Calculated properties

Within ωB97X-D3(BJ), the ligand redistribution NbF₅(g) + SiCl₄(g) → NbClF₄(g) + SiCl₃F(g) is found to have a r(Nb–F) of the reacting bond in the first reactant of 1.87 Å, a Mayer's bond order for the reacting niobium-fluorine bond in the first-listed reactant of 0.93, a Hirshfeld charge of Nb in the first reactant of 1.16 e, a Si–Cl interatomic distance for the bond undergoing reaction in the second reactant of 2.02 Å, a Mayer bond index for the Si-Cl bond that reacts in the second reactant of 1.25 and a Hirshfeld atomic charge q(Si) in the second reactant of 0.34 e.
gaseous NbF⁺ (quartet, cation of: niobium monofluoride) was studied in ωB97X-D3(BJ), where its niobium–fluorine distance equals 1.810 Å.
Within ωB97X-D3(BJ), an intermediate of the gas-phase ligand exchange NbF5 + BH3 → NbHF4 + BH2F (singlet, with both the old and the new bonds) is found to have a niobium–fluorine distance for the bond that the reaction cleaves of 2.09 Å, a MBO of the Nb–F bond that breaks in the reaction of 0.38, a boron–hydrogen distance for the bond that the reaction cleaves of 1.32 Å, a MBO of the B–H bond that breaks in the reaction of 0.53, a separation of the niobium and hydrogen atoms between which the reaction forms a bond of 1.94 Å and a MBO of the Nb–H bond that forms in the reaction of 0.43.